Calculated properties

crystal, symmetry, theory, result
rhombohedral RbAg2Be2F7, R32, r²SCAN, atomic volume 14.8 Å^3/atom
rhombohedral Bi2Sb2Te3Se3, R3m, r²SCAN+rVV10, average volume of bismuth atoms by Bader partitioning 25.1 Å3; average volume of antimony atoms by Bader partitioning 24.6 Å3; average volume of tellurium atoms by Bader partitioning 39.4 Å3; average volume of selenium atoms by Bader partitioning 30.8 Å3